DFT results

Li2InCl3 (#71) by DFT-HSE06 => crystallographic density Dx 2.866 g/cm³, mean nearest-neighbour (NN) spacing 2.569 Å, unit cell dimension a 4.130 Å, unit-cell parameter b 5.223 Å, cell length c 12.62 Å, mean bond length between the In site and its 8 nearest neighbours 3.337 Å
TaV3C2N2 (P3m1) by DFT-PBEsol => mean density of states in a window of roughly ±0.2 eV centred on EF 0.732 states/eV per atom, VRH shear modulus G 200.3 GPa, isotropic Young's modulus in the Voigt–Reuss–Hill (VRH) scheme 497.4 GPa, elastic stiffness constant C11 525.6 GPa, elastic stiffness constant C12 136.6 GPa, elastic stiffness constant C13 243.3 GPa
ZnS (#160), +4.5% biaxial strain parallel to (0001), zero out-of-plane strain by SCAN+rVV10 => calculated band-gap energy 2.08 eV; vs lab value: unstrained ZnS (phase not stated): band gap 3.54 eV (298 K)
Mg3Hf3NiPd5 (#35), at a pressure of 4 GPa by DFT-r2SCAN => lowest zone-centre optic mode frequency (negative when imaginary) 65.91 cm^-1
FrKCl2 (R-3m) by DFT-r2SCAN => lowest zone-centre optic mode frequency (negative when imaginary) 60.94 cm^-1, average high-frequency dielectric constant 2.380, directionally averaged long-wavelength refractive index 1.543, ne − no 0.007
Ta3NbTi2C6 (#156) by DFT (LDA) => mean density of states in a window of roughly ±0.4 eV centred on EF 0.310 states/eV per atom
Be2Cd2Se3Te (#6) by SG4 => E_form -0.40 eV per atom
Zr2NbMo3 (#166) by DFT (LDA) => volume 17.9 Å³ per atom